Computed values

Task: estimate the r2SCAN+SOC result for niobium at the vanadium position (Nb_{V}) in VIr6Rh (space group P4/mmm) (1 in 4) (remark: doubtful: it includes the strain energy of another functional's geometry).
Answer: substitution energy E_sub -0.20 eV